C₇Fe₄Si₂Ta₇ (I4mm)
functional: r2SCAN
density: 11.93 g/cm³
energy above competing phases: 63 meV/atom
cohesive energy: 7.34 eV/atom
states at Fermi level: 0.35 per eV per atom

BiILa₄O₄ (P4/mmm)
functional: r²SCAN+rVV10
density: 6.90 g/cm³
energy above competing phases: 30 meV/atom
cohesive energy: 6.32 eV/atom
states at Fermi level: 0.21 per eV per atom

CsSbS2 (C2/c)
functional: PBE
density: 3.43 g/cm³
energy above competing phases: -32 meV/atom
cohesive energy: 3.14 eV/atom

F₅Li₂Mn (C2/c)
functional: r²SCAN+U
density: 3.25 g/cm³
energy above competing phases: -1 meV/atom

Ba₂O₆RuSc (Fm3̄m)
functional: r2SCAN
density: 6.36 g/cm³
energy above competing phases: -99 meV/atom
cohesive energy: 5.91 eV/atom

K4LiMg3H12 (Im-3m)
functional: r2SCAN
density: 1.60 g/cm³
cohesive energy: 2.15 eV/atom
states at Fermi level: 0.23 per eV per atom

Mn2Ni2SiSb (I-42d)
functional: r2SCAN
density: 6.82 g/cm³
energy above competing phases: 134 meV/atom
cohesive energy: 4.15 eV/atom
states at Fermi level: 0.38 per eV per atom

Cl₆Cs₂MnRb (P1̄)
functional: r²SCAN+rVV10
density: 3.32 g/cm³
energy above competing phases: 17 meV/atom
cohesive energy: 3.39 eV/atom

GeO₃Pb (Pm3̄m)
functional: LDA
density: 9.90 g/cm³
states at Fermi level: 0.01 per eV per atom
lab value: GeO3Pb (phase not stated): density 6.54 g/cm³ (single crystal)

BeAl2SiAs4 (I-42m)
functional: r²SCAN+rVV10
density: 3.90 g/cm³
energy above competing phases: 28 meV/atom
cohesive energy: 3.98 eV/atom

Te6Br2Cl2 (P-1)
functional: r²SCAN+rVV10
density: 5.23 g/cm³
energy above competing phases: 24 meV/atom
cohesive energy: 2.36 eV/atom

Rb2Au3As2 (P-3m1)
functional: r²SCAN+rVV10
density: 6.68 g/cm³
energy above competing phases: 34 meV/atom
cohesive energy: 3.14 eV/atom

Hf₂SeSr₂Te₅ (Pmc2₁)
functional: r²SCAN+rVV10
density: 6.75 g/cm³
energy above competing phases: 71 meV/atom
cohesive energy: 4.67 eV/atom
states at Fermi level: 0.00 per eV per atom

NaNb3O8 (C2/c)
functional: r2SCAN
density: 4.86 g/cm³
energy above competing phases: -14 meV/atom
cohesive energy: 6.44 eV/atom

S₄V₅ (I4/m)
functional: PBE
density: 4.99 g/cm³
energy above competing phases: -44 meV/atom
cohesive energy: 5.28 eV/atom
states at Fermi level: 0.65 per eV per atom

Ge₃PtY (Cmmm)
functional: r2SCAN
density: 8.44 g/cm³
energy above competing phases: 85 meV/atom
cohesive energy: 4.95 eV/atom
states at Fermi level: 0.24 per eV per atom

ScPd2Ga (Fm-3m)
functional: PBE
density: 8.33 g/cm³
energy above competing phases: -43 meV/atom
cohesive energy: 4.40 eV/atom
states at Fermi level: 0.51 per eV per atom

C₂CaO₆Sr (R3̄)
functional: r2SCAN
density: 3.10 g/cm³
energy above competing phases: 22 meV/atom
cohesive energy: 6.04 eV/atom

Cs₄InKTe₄ (I4̄)
functional: r²SCAN+rVV10
density: 4.02 g/cm³
cohesive energy: 2.78 eV/atom

Cl₂O₃ (P2₁)
functional: r²SCAN+D4
density: 2.17 g/cm³
energy above competing phases: 227 meV/atom

CrCsF₄ (Cmcm)
functional: r²SCAN+U
density: 3.79 g/cm³
energy above competing phases: 49 meV/atom

Ca₄S₃Se (P2/c)
functional: r²SCAN+rVV10
density: 2.95 g/cm³
energy above competing phases: 7 meV/atom
cohesive energy: 5.04 eV/atom

CrMnGaC (R3m)
functional: r2SCAN
density: 6.68 g/cm³
energy above competing phases: 44 meV/atom
cohesive energy: 4.39 eV/atom
states at Fermi level: 0.30 per eV per atom

Be₄CMgN₂ (R3̄m)
functional: PBE
density: 2.82 g/cm³
energy above competing phases: 11 meV/atom
cohesive energy: 5.07 eV/atom